{"compound": "Rb2PdF2Cl2", "space_group": "Pmm2", "system": "K substituting for Rb (site 2 of 2), 1 in 8", "method": "HSE06", "remark": "doubtful", "calculated widest DOS gap near the Fermi level E_F [eV]": 3.470}
{"compound": "Mo-Sn compound MoSn2", "space_group": "I4/mcm, tetragonal", "system": "Al atom occupying a Sn lattice site (Al_Sn), on 1 of 16 sublattice sites", "method": "HSE06", "mean density of states in a window of roughly ±0.4 eV centred on E_F [states/eV per atom]": 0.332}
{"compound": "SrPtAs (strontium platinum arsenide)", "system": "(11-20) film, ≈11-Å-thick layer with the outermost Sr substituted by Na, indices in the ordered crystal's lattice basis", "method": "r2SCAN", "mean density of states in a window of roughly ±0.2 eV centred on E_F [states/eV per atom]": 0.474}
{"compound": "Hf4Ni4Bi3Sb", "space_group": "Fmm2", "method": "PET-OMat-S (machine-learned potential)", "remark": "doubtful: it includes the strain energy of another functional's geometry", "alloy formation enthalpy from the Pmma parent compounds HfNiBi and HfNiSb [meV/atom]": -1.603}
{"compound": "Ba-Mg-Pt compound Ba2Mg3Pt2", "space_group": "C2/m, monoclinic", "system": "(110) slab, 12.0-Å-thick slab", "method": "r2SCAN", "mean density of states in a window of roughly ±0.2 eV centred on E_F [states/eV per atom]": 0.466}
{"compound": "Ca-Pt-Pd-Ni compound Ca3PtPd2Ni6", "space_group": "C2/m, monoclinic", "system": "Co atom occupying a Ni lattice site (Co_Ni), on 1 of 18 sublattice sites", "method": "HSE06", "remark": "doubtful: it includes the strain energy of another functional's geometry", "substitution energy E_sub [eV]": -0.18}
{"compound": "Cs2NaAuF6", "space_group": "I4/mmm", "system": "O substituting for F (6-fold site), 1 in 18", "method": "HSE06", "remark": "doubtful", "calculated widest DOS gap near the Fermi level E_F [eV]": 2.790}
{"compound": "K4Ru2OCl10", "space_group": "I4/mmm, tetragonal", "system": "Se atom occupying a Cl lattice site (Se_Cl) (1-fold site), on 1 of 20 sublattice sites", "method": "HSE06", "calculated widest DOS gap near the Fermi level E_F [eV]": 1.488, "calculated energy gap between occupied and unoccupied states [eV]": 1.488, "M_tot per cell [μB]": 1, "maximum site-projected spin moment [μB]": 1.080}
{"compound": "Rh-Co compound Rh2Co", "space_group": "P-3m1, trigonal", "system": "(10-10) slab, 6.8-Å-thick slab", "method": "r2SCAN", "work function [eV]": 4.67}
{"compound": "MnFe5Ge3", "space_group": "P-31m", "system": "Mo substituting for Mn (8-fold site), 1 in 4", "method": "r2SCAN", "mean density of states in a window of roughly ±0.4 eV centred on E_F [states/eV per atom]": 0.650, "spin polarization near E_F [%]": -44.82, "M_tot per cell [μB]": 55.79, "maximum site-projected spin moment [μB]": 3.313}
{"compound": "Mg-Sc-Cu compound Mg3Sc4Cu", "space_group": "P4/mmm, tetragonal", "system": "neutral Mg-site vacancy (V_Mg) (12-fold site), 32-site supercell, all Δμ = 0 relative to the elemental phases", "method": "PET-OMAD-S (machine-learned potential)", "E_form [eV]": 1.52}
{"compound": "Ru-Cu-Al compound Ru3CuAl2", "space_group": "P-3m1, trigonal", "method": "PBEsol", "calculated energy gap [eV]": 0.00}
{"compound": "Mn2TiSe4 (manganese titanium selenide)", "space_group": "Cm, monoclinic", "system": "(010) slab, 5.2-Å-thick slab", "method": "r2SCAN", "surface energy per unit area [J m⁻²]": 0.52}
{"compound": "Fe5Si (iron silicide)", "space_group": "Cmmm, orthorhombic", "method": "HSE06", "total magnetic moment per atom [μ_B/atom]": 2.19}
{"compound": "Ba2V2O7 (barium vanadium oxide)", "space_group": "C2/m, monoclinic", "system": "(110) slab, 6.2-Å-thick slab", "method": "HSE12s", "ionization energy [eV]": 6.74}
{"compound": "Zr-Ta-Co-Ni compound ZrTa7Co2Ni2", "space_group": "Cmm2, orthorhombic", "method": "EAM (force field)", "volume per atom [A^3/atom]": 15.9}
{"compound": "Mg-Hf-Ni-Cu compound MgHfNiCu", "space_group": "F-43m, cubic", "method": "r2SCAN", "formation energy [eV atom⁻¹]": -0.23}
{"compound": "Mg-Ag-Cu compound MgAg2Cu", "space_group": "I-4m2, tetragonal", "system": "(100) slab, 9.8-Å-thick slab", "method": "r2SCAN+rVV10", "surface energy per unit area [J m⁻²]": 1.31}
{"compound": "Sc10FeRu", "space_group": "P-1", "method": "PET-OMat-S (machine-learned potential)", "transverse wave speed c_T in a polycrystalline solid [km/s]": 2.756, "θ_D^el [K]": 327.1}
{"compound": "Mg-Sc-In compound MgSc3In2", "space_group": "P4/mmm, tetragonal", "system": "(110) slab, 5.0-Å-thick slab", "method": "HSE06", "work function [eV]": 4.07}
{"compound": "YNi2Cu4", "space_group": "I4/mmm", "method": "MACE-MPA-0 (machine-learned potential)", "incompressibility [GPa]": 114}
{"compound": "SrTe2 (strontium telluride)", "space_group": "I4/mcm, tetragonal", "system": "(100) slab, 6.9-Å-thick slab", "method": "PBEsol+D3", "EA [eV]": 3.95}
{"compound": "Ca2Cu3AlGe4", "space_group": "P-4m2", "system": "neutral O interstitial, 30-atom cell, from the pure elements", "method": "AM05", "remark": "doubtful: it includes the strain energy of another functional's geometry", "E_form [eV]": -2.05}
{"compound": "Ga4NP2Sb", "space_group": "P3m1, trigonal", "method": "MACE-MPA-0 (machine-learned potential)", "incompressibility [GPa]": 60}
{"compound": "Hf-Pd-Ag-Al compound HfPdAgAl", "space_group": "F-43m, cubic", "system": "(110) slab, 11.4-Å-thick slab", "method": "r2SCAN", "surface energy per unit area [J m⁻²]": 1.49}
{"compound": "HfCoAl2", "system": "(001) film, about 13 Å thick (on the ordered crystal's own axes), with Sn for the outermost Al", "method": "PBEsol", "mean density of states in a window of roughly ±0.2 eV centred on E_F [states/eV per atom]": 0.707}
{"compound": "La-Cu-Ga compound La2Cu2Ga", "space_group": "P4/mbm, tetragonal", "method": "WC", "mean density of states in a window of roughly ±0.2 eV centred on E_F [states/eV per atom]": 0.736}
{"compound": "Zr2TaSe2S3Te", "space_group": "Cm, monoclinic", "method": "r2SCAN+rVV10", "mean density of states in a window of roughly ±0.4 eV centred on E_F [states/eV per atom]": 0.370, "alloy formation enthalpy from the Cm parent compounds Zr2TaSe5Te and Zr2TaS5Te [meV/atom]": -5.037}
{"compound": "Ta-Rh compound Ta4Rh5", "space_group": "I4/mmm, tetragonal", "method": "HISS", "mean density of states in a window of roughly ±0.2 eV centred on E_F [states/eV per atom]": 0.633}
{"compound": "Ti-Mo-Co-Ni compound Ti4Mo2CoNi", "space_group": "I4/mmm, tetragonal", "method": "LDA", "remark": "doubtful: it includes the strain energy of another functional's geometry", "formation energy [eV atom⁻¹]": -0.28}
{"compound": "Ta2NbAsP2", "system": "(010) film, film thickness ca. 15 Å, Miller–Bravais indices {10-10} in the underlying hexagonal lattice", "method": "PBEsol", "lattice parameter along the a axis [angstrom]": 3.357, "lattice parameter b [angstrom]": 5.748, "mean nearest-neighbour distance [angstrom]": 2.504, "thickness between the outermost atoms [angstrom]": 13.40}
{"compound": "Ni-Cu-Al compound Ni2CuAl3", "space_group": "P4/mmm, tetragonal", "system": "(110) slab, 8.2-Å-thick slab", "method": "r2SCAN", "mean nearest-neighbour distance [angstrom]": 2.449, "slab thickness between the outermost nuclei [angstrom]": 6.283, "minimum interatomic distance [angstrom]": 2.375}